DFT results

Task: estimate the DFT-r2SCAN result for a neutral La monovacancy (next to 3 P and 3 Te) in La₈NP₃Te₄ in No. 166 (32-atom cell, from the pure elements).
Answer: formation energy 3.77 eV

Task: estimate the HISS result for UPtGa in P-62m.
Answer: calculated band gap 0.00 eV
Experiment gives it a band gap of 0 eV (ZrNiAl type, a metal, no gap).

Q: What does RS-DDH give for a neutral I monovacancy (next to 1 Mn and 2 Pb) in I₆Mn₂Pb in No. 12 (36-atom cell)?
A: The calculated gap between filled and empty levels is 1.337 eV, the net spin moment of the cell is 39 μB and the largest spin moment on one atom is 4.692 μB.

Q: What does DFT-HSE06 give for ordered Cd₀.₈Hg₀.₂S₀.₈Se₀.₂ in No. 8?
A: The volume is 26.2 Å³ per atom.

Q: What does DFT-PBEsol give for ordered La₂Br₂.₅Cl₀.₅ in No. 12?
A: The bulk modulus is 27 GPa.

Q: What does DFT-HSE06 give for Y2Sc2CdIn11 in I4mm (middle pair)?
A: The density of states within about 0.4 eV of the Fermi level is 0.366 states/eV per atom.

Task: estimate the DFT-r2SCAN result for the (110) Heusler Au₂InY surface (9.7 Å film).
Answer: mean distance to the nearest neighbour 2.982 Å, distance between the film's outermost nuclei 7.418 Å and shortest distance between two atoms 2.968 Å

Task: estimate the DFT-PBEsol result for Pd₃Se₂ in No. 63.
Answer: volume 16.7 Å³ per atom